Calculated properties

FeB-type HfSi [Pnma] (monocrystalline with (101) top facet, current flow in the plane of that facet and normal to [010], zero surface specularity) was studied in r²SCAN + a Boltzmann size-effect model (remark: not checked against measurements; its bulk resistivity comes from a calculation that missed its lab check), where its film resistivity ρ at t = 5 nm, T = 295 K equals 48.6 uOhm cm, its film resistivity ρ at t = 10 nm, T = 295 K equals 34.5 uOhm cm and its film resistivity ρ at t = 20 nm, T = 295 K equals 26.6 uOhm cm.

Within HSE06, a Si dangling bond (backed by two O and one Si) with Sb in place of the Si near the interface of SiO2 on Si(110) (a-SiO2 side of interface 1, d = 1.4 Å) (remark: one site in one model; shallow levels aren't counted) is found to have a thermodynamically stable charge state across the entire band gap of Si of 0.00 e.

The In_Si–B_Si pair in Si-I (in the q = 0 charge state) was studied in r2SCAN (remark: such values missed their lab check; the ground state's spin is unsure; one k-point can split like atoms by about 0.3 eV; the frozen core may make Si's shifts 10 to 20% too large), where its initial-state Si 2p BE shift vs. pristine bulk (one atom at 4.6 Å from the defect center, lower-valued of 2 distinct environments there) equals 0.01 eV and its mean Si 2p BE shift vs. defect-free bulk in the initial-state approximation (2 atoms 4.6 Å from the defect centre, higher-valued of 2 groups at this distance) equals 0.07 eV.

the gas-phase abstraction Pt(MeCp)(CH3)3 + H → Pt(cyclo[C(CH2)CHCHCHCH])(CH3)3 + H2 was studied in ωB97M-V//ωB97X-D3(BJ) (remark: this method missed its lab check on transition metals' reaction enthalpies), where its ΔH_rxn at 298 K equals -44.1 kJ/mol, its reaction Gibbs energy ΔrG at 100 °C and 1 bar equals -49.1 kJ/mol, its reaction Gibbs energy ΔrG at 200 °C and 1 bar equals -51.2 kJ/mol, its reaction Gibbs energy ΔrG at 300 °C and 1 bar equals -53.5 kJ/mol and its reaction Gibbs energy ΔrG at 400 °C and 1 bar equals -56.0 kJ/mol.

Within r2SCAN, an In atom (bonded to 6 O; 3.24 Å from the defect) at an O vacancy (charge 0; the missing O was bonded to 3 In; nearest metals In at 1.7 Å, In at 1.8 Å, In at 2.2 Å, In at 3.2 Å and Ga at 3.6 Å) in In-Ga-Zn oxide (amorphous, 3:1:1 metal atomic ratio) (remark: such values missed their lab check, which had only other elements; a learned potential made the glass) is found to have a ¹¹⁵In C_Q of 207 MHz and a quadrupolar asymmetry of 0.47.

A Ga atom (bonded to 4 O; 3.42 Å from the defect) at an O vacancy (charge 0; the missing O was bonded to 1 In, 1 Ga and 2 Zn; nearest metals Ga at 1.4 Å, Zn at 1.4 Å, In at 2.5 Å, Zn at 2.7 Å and Zn at 3.4 Å) in amorphous In-Ga-Zn oxide (In:Ga:Zn = 1:3:2) was studied in HSE06 on r²SCAN geometries (remark: such values missed their lab check; a learned potential made the glass), where its NQCC C_Q for Ga-71 equals 14.5 MHz.

Within ωB97M-V/C-PCM//B3LYP-D4, the Si–N scission reaction between F⁻ and a water-solvated silicon nitride cluster (Si(NH2)2F-NH2) (with 3 extra explicit water molecules and 1 M etchant, via an associative route) (remark: this method missed its lab check) is found to have a Gibbs free energy of TS3 (Si-F bond formation) relative to the separated reactants at 25 °C of 78.3 kJ/mol, a G(INT4, adduct) − G(separated reactants) at 25 °C of 39.2 kJ/mol, a free energy of the Si–N bond-breaking transition state TS4 relative to the isolated reactants at 25 °C of 37.1 kJ/mol and a Gibbs free energy change from the separated reactants to the product complex at 25 °C of -33.5 kJ/mol.

Within rev-vdW-DF2, CO2(ads) on O-precovered Rh(211) with an O areal density of 15.0 × 10^14 cm⁻² (simulation cell of 1.07 nm² in the surface plane) (remark: this method missed its lab check on clean surfaces; the surface itself rearranges; the search may have missed a lower arrangement of the layer; it binds differently on the clean surface) is found to have an E_ads − E_ads(clean surface), positive if weaker of 0.46 eV.